We ran rev-vdW-DF2 on SiN(a) → N(a) + Si(a) on the CoSi2(111) surface terminated by Si (remark: the surface itself rearranges) and found that its N-Si distance in the transition state (breaking bond) is 2.55 Å, its magnitude of the transition state's imaginary frequency (rigid slab) is 46 cm-1, its net Bader charge on the adsorbate in the transition state is -1.57 e and its zero-point correction to the forward barrier is -0.03 eV.